Simulation summary

1. TaCrMo4C4 (P2/m): HSE06 (remark: doubtful) mixing energy relative to TaMo2C2 and CrMo2C2 in the R-3m structure 16.39 meV/atom